Computed values

Crystal; Space group; Functional; Result
MoZrCrRu; P4mm; PBEsol; "elastic constant C13 149.6 GPa; elastic constant C33 356.7 GPa; elastic constant C44 53.95 GPa; Poisson's ratio (Hill average) 0.344; longitudinal speed of sound in a polycrystal 5.902 km/s; transverse speed of sound in a polycrystal 2.879 km/s"
Ti3Mn2Fe; P4/mmm; PBEsol; "elastic constant C13 108.1 GPa; elastic constant C33 350.5 GPa; elastic constant C44 58.74 GPa; largest spin moment on one atom 0.720 μB; Poisson's ratio (Hill average) 0.318; longitudinal speed of sound in a polycrystal 6.582 km/s"